| Formula | Space group | Case | Theory | Remark | Result |
|---|---|---|---|---|---|
| AlLaAg2 | R-3m | - | HSE06 hybrid DFT | - | cell volume per atom 22.8 Å3/atom |
| Ba2SrH3O3Br3 | R3 | ε = +2% along [11-20], all other strain components zero | r2SCAN meta-GGA | without LO-TO splitting | highest-frequency Γ mode without LO–TO splitting 3734 cm^-1 |
| K2SnSe3 | P-1 | under biaxial strain of -1.5% in the (001) plane | RS-DDH | - | calculated electronic band gap 3.22 eV |
| BeO | P42/mnm | +2.4% biaxial strain in the (001) plane | r2SCAN meta-GGA | - | strain component in the direction normal to (001) -0.975 % |